Computed values

O2Si (space group P3121, No. 152), α-quartz phase, tensile loading in the [2-1-10] direction, remaining stresses relaxed to zero / RPBE / true stress at 1% elongation 0.91 GPa / true stress at 1.75% elongation 1.63 GPa / true stress at 2.5% elongation 2.45 GPa / true stress at 3.8% elongation 4.03 GPa / true stress at 5% elongation 5.71 GPa / true stress at 5.6% elongation 6.62 GPa
gas-phase ligand exchange Rh(MeCp)(chd) + AlH3 → RhH(chd) + AlH2(MeCp), chd: 1,3-cyclohexadiene / transition-state theory with Eckart tunneling on PW6B95-D3(BJ)//ωB97X-D3(BJ) (remark: not checked against measurements; in ωB97M-V at 300 °C it's limited by the products' separation, so only an upper bound; one step's saddle wasn't found in DFT) / decadic logarithm of the reaction rate constant in cm³ per molecule per second at 100 °C in the high-pressure limit -26.5 / decadic logarithm of the reaction rate constant in cm³ per molecule per second at 200 °C in the high-pressure limit -22.3 / decadic logarithm of the reaction rate constant in cm³ per molecule per second at 300 °C in the high-pressure limit -19.4 / decadic logarithm of the reaction rate constant in cm³ per molecule per second at 400 °C in the high-pressure limit -17.5
bare GaAs (001) slab with a c(4×4)β surface reconstruction, reaction PH3(g) → PH2* + H* (dissociative adsorption) at the two atoms of one dimer (bare As and bare As), the block's central dimer, A_cell = 1.28 nm² / HSE06-D3(BJ)//r²SCAN+rVV10 (remark: not checked against measurements) / precursor-state adsorption energy before reaction (negative = bound) -0.40 eV
the reaction SiH2Cl2* → SiH2Cl* + Cl* on Rh(211) / harmonic transition-state theory on rev-vdW-DF2 (remark: this method missed its lab check on barriers; a bond is so stretched that an adsorbate may be little more than its pieces; it probably has a faster way to split; the saddle is mainly another motion than the bond's breaking; further bonds break past the saddle) / log10 k_b (s⁻¹ per site, unit coverages) at 300 °C -7.5
Si-O scission by HF with H3PO4 (aqueous, SiO2 modeled as the cluster Si(OSiH3)3-OH), associative route in 1 M pre-associated etchant with 3 extra explicit solvent waters / r²SCAN-D4/SMD//B3LYP-D4 (remark: this method missed its lab check) / Gibbs energy of activation at 25 °C taken as the largest increase from the reactants or any preceding minimum 47.3 kJ mol⁻¹ / log10 of the per-bond transition state theory rate in s⁻¹ at 25 °C with 1 M preformed etchant complex 4.5
Al substituting for Si at the (101) twin boundary in MnP-type NiSi, most stable site, one solute atom per 1.01 nm² / r²SCAN / d_min(Al-Ni) at the Al solute 2.39 angstrom / d_min(Al-Si) at the Al solute 2.71 angstrom / net atomic charge of the Al solute (Bader) 1.94 e / Voronoi polyhedral volume of the Al solute atom 14.3 Å³
amorphous 3:1:2 indium-gallium-zinc oxide, Zn atom (bonded to 4 O; 3.67 Å from the defect) at interstitial H (charge -1; as H on metal; nearest metals In at 1.8 Å, In at 2.0 Å, In at 2.8 Å, In at 3.0 Å and In at 3.4 Å) / HSE06 on r²SCAN geometries (remark: such values missed their lab check; a learned potential made the glass; usually not the lowest form at this charge; includes a lasting rearrangement of the glass; the sign means little, as η is near 1) / electric quadrupole interaction constant C_Q(⁶⁷Zn) 11.0 MHz
hydroxylated m-HfO2(-111) with 2.3 terminal and 2.3 bridging OH groups per nm², gain peak (mostly the O-H stretch of hydrogen-bonded OH bonded to two Hf; the lower in wavenumber of 2 such) in the infrared difference spectrum (after less before, reacting groups only, field normal to the surface, 20 cm-1 line width) of the step O-H* + HfI4 → O-HfI3* + HI, cell area 1.3 nm² / r²SCAN+rVV10 (remark: such values missed their lab check in r2SCAN+rVV10; the product may have lower forms) / harmonic frequency 2973 cm-1
adsorbed Ti cluster of size n = 4 on an isolated MoS2 monolayer with a 1/16 fraction of S vacancies in its top S plane, putative global minimum, unreacted with the surface / r²SCAN+rVV10 (remark: this method missed its lab check; rests on an intact structure that is metastable against reacting with the surface; the flat form isn't level) / formation energy per atom relative to the bulk metal 0.98 eV / energy released per atom on forming the adsorbed cluster from free gas-phase atoms (positive if exothermic) 3.90 eV
P–Ni pair (neutral atoms, isolated), lowest-lying state found, central collision (b = 0), energy in the centre-of-mass frame / scalar-relativistic Hartree-Fock (remark: not checked against measurements) / r_min(E = 3000 eV) 0.3118 angstrom
NTa (space group P-6m2, No. 187), freestanding [10-10]-oriented nanowire, 0.99 nm in diameter,, 36-atom Ta18N18 repeat unit / PBEsol on rescaled r²SCAN geometries (remark: not checked against measurements) / per-atom excess energy E_exc vs. bulk (0 K) 1.003 eV atom⁻¹ / effective surface energy γ_eff at 0 K (excess energy per nominal area) 3.71 J/m^2
Cr–Te pair (neutral atoms, isolated), lowest electronic state identified / scalar-relativistic r²SCAN / HOMO eigenvalue at an interatomic distance of 1.3 Å -4.93 eV / HOMO eigenvalue at an interatomic distance of 1.4 Å -4.66 eV / HOMO eigenvalue at an interatomic distance of 1.5 Å -4.44 eV / HOMO eigenvalue at an interatomic distance of 1.6 Å -4.28 eV / HOMO eigenvalue at an interatomic distance of 1.8 Å -4.24 eV / HOMO eigenvalue at an interatomic distance of 2 Å -4.37 eV
the gas-phase ion-pair formation e⁻ + Nb(O)Me3 → NbMe3⁺ + O⁻ + e⁻ / r²SCAN-D4//ωB97X-D3(BJ) (remark: not checked against measurements) / reaction threshold energy from thermochemistry at 0 K 12.95 eV
a-Al2SiO5, reaction Al-O + H2O → Al-OH + H-O of one molecule with one Al-O bond, mean value for 3 representative bonds / rev-vdW-DF2 on r²SCAN+rVV10 geometries (remark: barely checked against measurements; a learned potential made the glass; probably about 0.2 eV too low, to judge by coupled cluster on molecules; the search is unsure in glasses with a metal; at some sites the attacked bond doesn't fully break) / ΔE‡ (relative to the separated gas molecule and glass) 1.78 eV
gas-phase reaction La(NEt2)3 + NH3 → La(NH2)(NEt2)2 + HNEt2 / ωB97M(2)//PBE0-D3(BJ) (remark: not checked against measurements) / ΔH(298 K) of reaction 6.0 kJ mol⁻¹
Si(OEt)4 adsorbed on bare amorphous InGaZnO4, adsorbed without dissociation, 0.86/nm² / ωB97M-V//r²SCAN+rVV10 (remark: not checked against measurements; one small patch, and a learned potential made the glass; at best metastable, as a reacted form is lower in r2SCAN+rVV10) / adsorbate binding energy E_b (more negative = stronger binding) -2.56 eV